Computed values

With r²SCAN+rVV10//rev-vdW-DF2, we obtain for the reaction iPr-dad* → CH3CH(CH3)NCHCH* + CH3CH(CH3)N* on Al-terminated NiAl(100) (iPr-dad: 1,4-diisopropyl-1,4-diazabutadiene) (remark: the same calculation in rev-vdW-DF2 missed its lab check) an activation energy from the adsorbed reactant of 0.64 eV and an apparent activation barrier, referenced to the gas-phase reactant of -3.83 eV.
Calculations on the CH₃CH(CH₃)OH* → CH₃CH(CH₂)OH* + H* step on an Ru(0001) slab with 1.9 chd per nm² already adsorbed (1.59 nm² cell, chd: 1,3-cyclohexadiene) with r²SCAN+rVV10//rev-vdW-DF2 (remark: the same calculation in rev-vdW-DF2 missed its lab check on clean surfaces' barriers) yield an activation energy from the adsorbed reactant of 0.73 eV.
Calculations on the reaction Co(acac)3* → Co(CH3C(O)CHC(CH2)O)(acac)2* + H* on Si-terminated CoSi2(111) precovered with 2.0 acac per nm² (1.49 nm² cell, acac: acetylacetonate) with r²SCAN+rVV10//rev-vdW-DF2 (remark: the same calculation in rev-vdW-DF2 missed its lab check on clean surfaces' barriers) yield an activation energy from the adsorbed reactant of 1.25 eV and an apparent activation barrier, referenced to the gas-phase reactant of 0.24 eV.
Calculations on the reaction Rh(C2H4)2(acac)* → Rh(C2H4)(acac)* + C2H4* on Rh(111) precovered with 6.4 CH3 per nm² (1.57 nm² cell, acac: acetylacetonate) with RPBE//rev-vdW-DF2 (remark: a lower path may have been missed; DFT didn't follow the whole path; the reactant is unbound in this method, so this means little) yield an activation energy from the adsorbed reactant of 3.26 eV.
Calculations on the reaction Ti(N(CH3)2)2Cl2* → Ti(N(CH3)2)Cl2* + N(CH3)2* on Al-terminated Al3Ti(110) precovered with 2.9 N(CH3)2 per nm² (1.4 nm² surface supercell) with rev-vdW-DF2 (remark: this method missed its lab check on clean surfaces' barriers; the layer rearranges into a higher form than its reference, and a lower one may exist) yield an activation energy from the adsorbed reactant of 1.10 eV, an apparent activation barrier, referenced to the gas-phase reactant of 0.45 eV and a ΔEa,app (covered − clean), with gas-phase reference states of 1.97 eV.
Calculations on the reaction CO₂* → CO* + O* on Ir(111) precovered with 7.8 CO per nm² (1.03 nm² surface supercell) with r²SCAN+rVV10//rev-vdW-DF2 (remark: the same calculation in rev-vdW-DF2 missed its lab check on clean surfaces' barriers; the layer rearranges into a higher form than its reference, and a lower one may exist) yield an activation energy from the adsorbed reactant of 0.86 eV, a transition-state energy relative to the separately adsorbed products of 1.09 eV, an apparent activation barrier, referenced to the gas-phase reactant of 0.61 eV and a ΔEa,app (covered − clean), with gas-phase reference states of 0.45 eV.
Calculations on the reaction AlCl3* → AlCl2* + Cl* on Al-terminated θ-CuAl2(001) precovered with 6.8 I per nm² (1.46 nm² cell) with rev-vdW-DF2 (remark: this method missed its lab check on clean surfaces' barriers; the surface itself rearranges; the saddle has no imaginary mode on a rigid slab; the layer rearranges into a higher form than its reference, and a lower one may exist) yield an activation energy from the adsorbed reactant of 1.00 eV.
Calculations on the reaction Ni(iPr-dad)2* → Ni(CH3CH(CH3)NCHCHNC(CH3)CH3)(iPr-dad)* + H* on Ni/Si-terminated NiSi(010) (axes b < a < c) (iPr-dad: 1,4-diisopropyl-1,4-diazabutadiene) with RPBE//rev-vdW-DF2 (remark: may include a sideways shift of the top layer, which this method favours) yield an activation energy from the adsorbed reactant of 1.51 eV and an apparent activation barrier, referenced to the gas-phase reactant of 0.55 eV.